First-principles data

r2SCAN+rVV10 gives the reaction Si-H* + Hf(MeCp)2Me2 → Si-Me* + HfH(MeCp)2Me (Hf(MeCp)2Me2 = dimethylbis(methylcyclopentadienyl)hafnium) on Si(100)-(2×1), with one H on each dimer atom (1.18 nm² cell) (remark: this method missed its lab check on barriers; crowded by its periodic images) an activation energy from the adsorbed state of 1.15 eV.

rev-vdW-DF2 gives Rh(PF3) adsorbed on RhAl(110) exposing both Al and Rh atoms (remark: this method missed its lab check) a formation energy relative to Rh(s), HF(g), PH3(g) and H2(g) of -2.15 eV.

ωB97M-V/SMD//B3LYP-D4 predicts that the second transition state in the aqueous cleavage of the Si-N bond of Si(OSi(OH)3)(OH)2-NHSiH3 (a cluster model of nitride with silica on it) by HF (3 further explicit waters, etchant at 1 mol/L, associative path; at this point: Si-N breaks) has a Si-N Wiberg bond order (bond to the leaving group) of 0.19, a net atomic charge of the silicon centre from intrinsic atomic orbitals of 1.95 e and an IAO charge on the leaving N of -0.97 e.

rev-vdW-DF2 on r2SCAN+rVV10 geometries predicts that the reaction Si-O + H2 → Si-H + H-O of one molecule with one Si-O bond in Si28B6P4O75 glass (a borophosphosilicate with Si, B and P in the atomic proportions 14:3:2) (at a typical Si–O–Si linkage of 136°, breaking bond 1.62 Å, target Si bonded to 4 O, leaving O to 2 Si) (remark: not checked against measurements; the glass is a bond-switching model) has an initial-state energy (molecule next to the bond) referenced to the free gas and the bare glass of 0.25 eV.

r2SCAN molecular dynamics gives one impact of a neutral 6.8 eV Xe atom on clean (111) surface of platinum (incidence angle 45° from the surface normal, impact parameters 1.17 and 1.94 Å to two top-layer Pt atoms, slab at 0 K) (remark: one trajectory, not a mean) a kinetic energy of the atoms remaining in or on the target in the last MD frame (400 fs) of 1.30 eV, a ΔPE at the last time step (400 fs) of 1.05 eV and a heat carried away to the surrounding material via damping during the entire 400 fs simulation of 0.76 eV.

harmonic transition-state theory on r2SCAN+rVV10//rev-vdW-DF2 gives the loss of one H atom from adsorbed NH3 to the Ir(111) surface, leaving NH2* and H*, at a fluorine precoverage of 13.6 atoms per nm² (lateral cell area: 1.03 nm²) (remark: the same calculation in rev-vdW-DF2 missed its lab check on clean surfaces' barriers) a log10 of the forward rate coefficient in s⁻¹ at 200 °C of -10.1, a log10 of the forward rate coefficient in s⁻¹ at 300 °C of -6.0, a log10 of the forward rate coefficient in s⁻¹ at 400 °C of -3.1 and a log10 of the reverse rate constant in s⁻¹ at 300 °C, per site at unit coverages of 5.8.

scalar-relativistic MP2 predicts that a pair of neutral B and Sc atoms in vacuum (ΔE = E_pair − ΣE_atom, lowest electronic state identified) (remark: not checked against measurements) has a pair interaction energy at an interatomic distance of 0.35 Å of 714.3 eV, a pair interaction energy at an interatomic distance of 0.4 Å of 512.6 eV, a pair interaction energy at an interatomic distance of 0.45 Å of 380.9 eV, a pair interaction energy at an interatomic distance of 0.5 Å of 290.9 eV, a pair interaction energy at an interatomic distance of 0.6 Å of 175.5 eV and a pair interaction energy at an interatomic distance of 0.7 Å of 104.2 eV.

DD-RSH-CAM gives Sb on Ga's site in alpha-Ga2O3 (R-3c) a nearest-neighbour Sb–O distance, charge state +2 of 1.93 Å, a displacement of Sb from the lattice site in charge state +2 of 0.09 Å, a nearest-neighbour Sb–O distance, charge state 0 of 2.17 Å and a displacement of Sb from the lattice site in charge state 0 of 0.17 Å.

RPBE//r2SCAN+rVV10 predicts that the etch step (*Ge)(*GeH)2GeH + HF(g) + H2O(g) → (*Ge)(*GeH)GeHF + *GeH2 + H2O(g) (HF breaking the Ge-Ge chain bond, with H2O as the proton's relay) on Ge(110), with one H on each top Ge atom (1.36 nm² cell) (remark: r2SCAN+rVV10 missed its lab check on barriers; a lower path may exist) has an activation barrier relative to the adsorbed reactants of 2.35 eV, a relative TS energy (separated reactants = 0) of 2.08 eV and an E_a,rev (from adsorbed products) of 1.13 eV.

GGA-PBEsol gives the Zr vacancy on Al-terminated D023 Al3Zr(112) (unreconstructed surface, lowest-energy termination) (remark: not checked against measurements) an effective energy of formation at 300 °C with respect to the bulk stoichiometric crystal of 1.17 eV.

transition-state theory on optB88-vdW//r2SCAN+rVV10 predicts that the reaction [C4H9S]* + HfCpCl3 → Cl* + [C4H9S]Hf(C5H5)Cl2 (HfCpCl3 = trichloro(cyclopentadienyl)hafnium) at a full inhibitor layer of butanethiol (bound by BuSH → C4H9S* + ½ H2; 6.1 per nm²) on clean copper (111) surface (10 Pa gas pressure, 1.48 nm² cell) (remark: not checked against measurements; a surface atom is drawn up, over an unknown barrier; an inhibitor lifts off the surface, over an unknown barrier; from a constrained structure, not a true saddle; the final products' energy is unknown; with estimated vibrations) has a base-10 logarithm of the per-site net rate in s⁻¹ at 150 °C, assuming no competing reactions of -28.3, a base-10 logarithm of the per-site net rate in s⁻¹ at 250 °C, assuming no competing reactions of -23.2 and a base-10 logarithm of the per-site net rate in s⁻¹ at 350 °C, assuming no competing reactions of -19.6.

a collision-limit estimate on r2SCAN-D4//PBE0-D3(BJ) with Lindemann falloff gives the gas-phase reaction cyclo[C(CH3)(SiCl3)CHCHCHCH] → MeCp + SiCl3 (remark: not checked against measurements) a common logarithm of an upper bound to k in s⁻¹ at 300 °C, N2 bath gas at 100 Pa of -3.4.

rev-vdW-DF2//r2SCAN+rVV10 gives the etch step *Zr + *OH + HF(g) + H2O(g) → *Zr-F + H2O(g) + H2O(g) (HF turning OH into H2O, with H2O as the proton's relay) on hydroxylated monoclinic ZrO2(-111), with 4.5 bridging OH per nm² (1.33 nm² cell) (remark: not checked against measurements; no saddle was found; the barrier from the intact adsorbed state is unknown) an overall energy barrier, desorption included (largest energy rise from any state to any later state) of 1.67 eV.

r²SCAN gives dissolved Ta in tetragonal Mo2N (I4_1/amd) (element-rich limits at μ_i = μ_i(pure element) or where a vacancy formation energy reaches zero, other compounds neglected) (remark: this method missed its lab check; the host's order may not be its lowest; the perfect host can distort, which makes this less sure; this route is in doubt) a Mo-rich equilibrium activation enthalpy of diffusion via V_Mo, with its most stable site as the zero of energy of 2.66 eV and an equilibrium activation energy Q for diffusion via Mo vacancies in the N-rich limit, measured from its lowest-energy site of 2.64 eV.

LAK + Landauer transport gives the Σ35 (513)[11-2] symmetric tilt grain boundary in CsCl-type NiAl (remark: the same calculation in r2SCAN missed its lab check on pure metals' clean boundaries) a RA of 0.786 fΩ m², a mean probability of electron backscattering at the interface of 44.7 % and an area-normalized Landauer conductance of 0.5688 ×10¹⁵ S/m².

PBEsol on rescaled r2SCAN geometries (VASP) predicts that Sb on As's site at the coherent twin boundary on (111) in cubic BAs (F-43m) (rotation twin, q = 0) (remark: not checked against measurements) has a ΔE_seg (site adjacent to the fault plane, nearest position, negative = segregation favored) of -0.059 eV.

r2SCAN+rVV10 predicts that a freestanding (10-10)-oriented film of wurtzite ZnO (P63mc, 6 cation layers thick) (cell: 2×1, cell area: 34 Å², H2O uptake: 2 per face per cell) (remark: this method missed its lab check) has a surface energy σ (mean of both faces, relative to the crystal and free H2O at 0 K) of -0.1 J/m2 and a ΔE_ads per H2O vs. the bare slab (exothermic if negative) of -1.505 eV.

r2SCAN+rVV10 predicts that wurtzite-structure Ga0.75Sc0.25N with 2.08% of its cation sites occupied by Gd (zero external stress, random alloy modelled by one Ga35Sc12GdN48 SQS) has a cell volume per cation of 24.25 Å3, a c/a ratio of 1.587 and a u_avg (wurtzite internal parameter) of 0.3841.

RPBE//r2SCAN+rVV10 gives the reaction O-H* + O-ZnEt* → (O)2Zn* + C2H6 (later ligand exchange; following O-H* + ZnEt2 → O-ZnEt* + C2H6; the grafted Zn is bonded to one O and one OH of the surface) on hydroxylated bixbyite In2O3(111), with 3.4 bridging OH per nm² (1.78 nm² cell) (remark: not checked against measurements) a reaction energy to separated products at the most favorable site found of 0.48 eV.

r²SCAN gives an O atom (bonded to 1 In and 3 Zn; 2.61 Å from the defect) at interstitial H (charge -1; as H on metal; nearest metals Zn at 1.6 Å, In at 2.1 Å, Zn at 2.6 Å, Zn at 3.2 Å and Zn at 3.2 Å) in In-Zn-O in the amorphous phase (In:Zn at. ratio 1:5) (remark: such values missed their lab check; a learned potential made the glass; usually not the lowest form at this charge) a nuclear quadrupole coupling constant C_Q of ¹⁷O of -1.69 MHz and a η_Q of 0.83.

r2SCAN+rVV10 gives the reaction N-H* + Ru(EtCp)(NC4H4) → N-Ru(EtCp)* + pyrrole (Ru(EtCp)(NC4H4) = (ethylcyclopentadienyl)(pyrrolyl)ruthenium) on NH2/NH-terminated amorphous Si3N4 (4.3 NH2/nm², 4.3 NH/nm²) (slab cell with a surface area of 1.16 nm²) (remark: this method missed its lab check on barriers; its edge-sharing tetrahedra may be unusually reactive; one patch of a glass that a learned potential made; the slab has a lower form) an activation energy from the adsorbed state of 1.22 eV and an E_TS − E(separated reactants) of 0.28 eV.

RPBE-D3(0) on r2SCAN+rVV10 geometries predicts that one H2O molecule on free-standing monolayer h-BN with a six-atom hole (one ring) whose 6 rim atoms each carry one H (remark: r2SCAN+rVV10 missed its lab check on the few such cases measured) has a physisorption energy (negative if bound) of -0.236 eV.

HSE predicts that an adatom of Ti on free-standing monolayer arsenene (buckled honeycomb) (remark: such sites, shapes and spins missed their lab check) has a total magnetic moment (spin only) in charge state +1 of 1 Bohr magnetons, a nearest-neighbour Ti–As distance in charge state +1 of 2.51 Å, a Bader partial charge on the Ti atom, cell charge +1 of 1.42 e, a total magnetic moment (spin only) in charge state 0 of 0.0 Bohr magnetons, a nearest-neighbour Ti–As distance in charge state 0 of 2.38 Å and a Bader partial charge on the Ti atom, cell charge 0 of 1.46 e.

r2SCAN+rVV10 gives a surface O atom (bonded to Al, and to Hf of the adsorbate; level with the adsorbate-free surface's top heavy atom) beside the adsorbed product of the step O-H* + HfCl4 → O-HfCl3* + HCl on AlN(10-10), with one OH on each top Al and one H on each top N (coverage 1.08 per nm²) (remark: the surface is metastable, as it has a lower form; the product may have lower forms) a length of the O–Al bond of 1.73 Å and a distance from surface O to the bonded Hf atom of the adsorbate of 1.89 Å.